DFT-r2SCAN predicts that Pt2Sn in Pnma, orthorhombic has an average interband ε₂ between 800 and 2500 nm of 36. DFT-HSE06 predicts that LaPr2N3 in Immm, orthorhombic (remark: 4f levels left out) has a theoretical band gap E_g of 0.67 eV. DFT-r2SCAN gives SrAgGa in Pnma, orthorhombic an imaginary part of the dielectric constant due to interband transitions at 0.5 eV of 79, an imaginary part of the dielectric constant due to interband transitions at 0.75 eV of 54, an imaginary part of the dielectric constant due to interband transitions at 1 eV of 28, an imaginary part of the dielectric constant due to interband transitions at 1.25 eV of 18, an imaginary part of the dielectric constant due to interband transitions at 1.5 eV of 17 and an imaginary part of the dielectric constant due to interband transitions at 2 eV of 18. DFT-r2SCAN gives NbFe2Ni in P4/mmm an average partial charge on niobium by Bader partitioning of 1.04 e, an average partial charge on iron by Bader partitioning of -0.19 e and an average partial charge on nickel by Bader partitioning of -0.66 e.